Simulation summary

compound; symmetry; functional; result
CrSb2Sc6; P-62m, No. 189; r²SCAN; "saturation magnetization 0.054 T; spin polarisation at the Fermi level 41 %"
Fr3EuF6; R-3m; r²SCAN; saturation magnetization 0.26 T
MoCrRhIr; Pmmm; r²SCAN; "saturation magnetization 0.33 T; spin polarisation at the Fermi level -39 %"
RbMnPaS3; Cmcm; r2SCAN+rVV10; "saturation magnetization 0.23 T; spin polarisation at the Fermi level -100 %"
LiFePuO6; P42nm; r2SCAN+U; saturation magnetization 0.57 T
Ca8NiN2; C2/m; r²SCAN; "saturation magnetization 0.021 T; spin polarisation at the Fermi level 6 %"
AlSn2Y5; I4/mcm, No. 140; r²SCAN; "saturation magnetization 0.010 T; spin polarisation at the Fermi level -46 %"
Ti4Ni15Pd; P4/mmm; r²SCAN; "saturation magnetization 0.097 T; spin polarisation at the Fermi level -66 %"
Br5RbV; Imm2, No. 44; r2SCAN+U+rVV10; saturation magnetization 0.042 T
Ag2Ba5Mg; I4/mcm, No. 140; r²SCAN; "saturation magnetization 0.00 T; spin polarisation at the Fermi level -31 %"
Eu2GeS4; P21/m, No. 11; r²SCAN; saturation magnetization 0.96 T
AuPd4Ti4; I4/mmm, No. 139; r²SCAN; "saturation magnetization 0.18 T; spin polarisation at the Fermi level 34 %"
CuMoTi4; P4/mmm, No. 123; r²SCAN; "saturation magnetization 0.13 T; spin polarisation at the Fermi level -14 %"
GaHf2V3; R-3m, No. 166; r²SCAN; "saturation magnetization 0.16 T; spin polarisation at the Fermi level 1 %"
AmBa2O6Ta; C2/m, No. 12; r²SCAN; saturation magnetization 0.45 T
Mo2NaO8Pu; I-4, No. 82; r2SCAN+U; saturation magnetization 0.37 T